compound; space group; case; method; remark; top zone-centre optical mode [1/cm]
antiperovskite Sr3PbO; Pm-3m, No. 221; +1% biaxial strain in the (110) plane; AM05; without LO-TO splitting; 244
CdHfO3; R-3, No. 148; +2.4% biaxial strain in the (10-10) plane, other dimensions held; DFT-r2SCAN; without LO-TO splitting; 625
Ti2Pd2GeSi; R3m; +2.4% biaxial strain in the (0001) plane; DFT-r2SCAN; without LO-TO splitting; 317
L12 TiAl3; Pm-3m, No. 221; -; MEAM (force field); without LO-TO splitting; 373